Simulation summary

At the hybrid DFT (HSE06) level, the (100) surface of paracostibite (cobalt antimony sulfide) (outermost layer SbS, subsurface Co, from the bulk band edges) shows an electron affinity χ of 4.01 eV.

At the hybrid DFT (HSE06) level, the (01-1) surface of triclinic Nb2S9 (space group P-1, #2) (outermost layer 3 S, subsurface S, from the bulk band edges) shows an electron affinity χ of 3.52 eV.

According to DFT (r2SCAN), the (21-34) surface of rhombohedral Gd6MoO12 (space group R-3, #148) (outermost layer GdO2, subsurface Gd4MoO8, from the bulk band edges) has an electron affinity χ of 2.91 eV.

At the r2SCAN+rVV10 level, the (100) surface of monoclinic Sc2GeTe4 (space group C2/m, #12) (outermost layer half a layer of Ge, subsurface Te, from the bulk band edges) shows an electron affinity χ of 4.41 eV.

At the r2SCAN+rVV10 level, the (110) surface of cubic ordered GaSb0.25As0.75 (space group P-43m, #215) (outermost layer Ga2As2, subsurface Ga2SbAs, from the bulk band edges) shows an electron affinity χ of 4.46 eV.

At the hybrid DFT (HSE06) level, the (10-17) surface of SrCaSeS (space group R3m) (ending in half a plane of Se over Ca, from the bulk band edges) shows an electron affinity χ of 2.49 eV.

At the DFT (r2SCAN) level, the (11-20) surface of LaCuZnP2 (space group P3m1) (ending in LaCuZnP2 over LaCuZnP2, from the bulk band edges) shows an electron affinity χ of 3.39 eV.

At the hybrid DFT (HSE06) level, the (101) surface of Zn2SnSiAs4 (space group I-4) (ending in Zn over As, from the bulk band edges) shows an electron affinity χ of 3.85 eV.

At the DFT (r2SCAN) level, the (001) surface of marcasite-type ruthenium diantimonide (outermost layer RuSb2, subsurface RuSb2, from the bulk band edges) shows an electron affinity χ of 4.27 eV.

At the hybrid DFT (HSE06) level, the (110) surface of Sc3MoO7 (space group C2221) (ending in O over 2 O, from the bulk band edges) shows an electron affinity χ of 4.96 eV.

At the hybrid DFT (HSE06) level, the (101) surface of tetragonal Ag2GaBS4 (space group I-4, #82) (outermost layer S, subsurface B, from the bulk band edges) shows an electron affinity χ of 3.78 eV.

According to DFT (r2SCAN), the (010) surface of orthorhombic Ba4MgSi2N6 (space group Fddd, #70) (outermost layer N, subsurface Ba4MgSi2N4, from the bulk band edges) has an electron affinity χ of 0.84 eV.